Calculated properties

breakdown of Al(CH3)I2 already adsorbed on Al-terminated θ-CuAl2(001) into co-products AlI2* and CH3* / RPBE//rev-vdW-DF2 (remark: this method puts whole depositions too far uphill) / reaction energy with each species adsorbed separately 0.15 eV